First-principles data

r²SCAN predicts that NaLa4Rh6Ga6 (space group Im-3m) has a net moment of 0.0 μB per atom.

r2SCAN+rVV10 predicts that La2IrGe3 (space group Fmmm) has a net moment of 0.0 μB per atom.

r²SCAN gives Y4RhSe3 (space group Cmcm) a net moment of 0.0 μB per atom.

r²SCAN gives BaMo2O5 (barium molybdenum oxide) (space group P2/m, no. 10) (remark: the magnetic order is undecided) a net moment of 0.0 μB per atom.

r²SCAN gives AlSi2C2N (space group Pmn21) a net moment of 0.0 μB per atom.

r²SCAN predicts that C14 Laves phase KAu2 (space group P63/mmc) has a net moment of 0.0 μB per atom.

r2SCAN+rVV10 predicts that MgInTe2 (magnesium indium telluride) (space group R-3m, no. 166) has a net moment of 0.0 μB per atom.

r²SCAN predicts that AlGe2KP4 (space group I-4m2, no. 119) has a net moment of 0.0 μB per atom.

r²SCAN gives Zr3Mn3Sn2Si (zirconium manganese tin silicide) (space group P-62m, no. 189) a net moment of 1.0 μB per atom.

r²SCAN predicts that Ge8MoSi7Sn16 (space group P-4, no. 81) has a net moment of 0.0 μB per atom.

r²SCAN gives Ti9Mo6N14 (titanium molybdenum nitride) (space group P63/mcm, no. 193) a net moment of 0.0 μB per atom.

r2SCAN+rVV10 gives MgZn4Se5 (space group I-4m2) a net moment of 0.0 μB per atom.

HSE06+D3 predicts that AuIn11Se36Si12 (space group C2, no. 5) has a net moment of 0.0 μB per atom.

r²SCAN predicts that Hf3ZrN4 (space group Pm-3m) has a net moment of 0.0 μB per atom.

r2SCAN+rVV10 predicts that Cu2Dy3La3S14Si2 (space group P3, no. 143) (remark: 4f moments left out) has a net moment of 0.0 μB per atom.

r²SCAN gives ordered Mg0.75Zn0.25CoSn0.25Ge0.75 (space group P4/nmm, no. 129) a net moment of 0.0 μB per atom.

GGA-PBEsol predicts that Ta2Os5GeB2 (space group P4/mbm) has a net moment of 0.0 μB per atom.

r2SCAN+U gives Ti3Nb2O10 (titanium niobium oxide) (space group P42/mnm, no. 136) a net moment of 0.0 μB per atom.

GGA-PBEsol predicts that KBi3O5 (potassium bismuth oxide) (space group Pc, no. 7) has a net moment of 0.0 μB per atom.

r2SCAN+U predicts that PbNi2SnO6 (lead nickel tin oxide) (space group R3, no. 146) has a net moment of 0.0 μB per atom.

HSE gives hexagonal InGaO3 (space group P63/mmc) a net moment of 0.0 μB per atom.

r²SCAN predicts that CN4Y2Zr3 (space group R3m, no. 160) has a net moment of 0.0 μB per atom.

r²SCAN gives P2S5Si4 (space group P42/mcm, no. 132) a net moment of 0.0 μB per atom.

r²SCAN gives intermetallic Sr2Bi (space group I-42d, no. 122) a net moment of 0.0 μB per atom.

r2SCAN+rVV10 predicts that GdAg8Hg15ZnB7Se32 (space group P-4) (remark: the magnetic order is undecided) has a net moment of 0.1 μB per atom.

r²SCAN gives intermetallic Hf12Re5Os4Ag5 (space group Cmmm, no. 65) a net moment of 0.0 μB per atom.

r2SCAN+D4 predicts that NbTe2Br2 (space group C2/m) has a net moment of 0.0 μB per atom.

r²SCAN gives GaSnF7 (gallium tin fluoride) (space group Imma, no. 74) a net moment of 0.0 μB per atom.

r2SCAN+U predicts that MoO3 (molybdenum oxide) (space group I-42d, no. 122) has a net moment of 0.0 μB per atom.

r²SCAN predicts that LaDyGe (lanthanum dysprosium germanide) (space group I4/mmm, no. 139) (remark: 4f moments left out) has a net moment of 0.3 μB per atom.

r2SCAN+rVV10 predicts that ordered Cs0.5Rb0.5Ni6In7 (space group P2/m, no. 10) has a net moment of 0.0 μB per atom.

r²SCAN predicts that Hf8PdSb4Te8 (space group R-3m, no. 166) has a net moment of 0.0 μB per atom.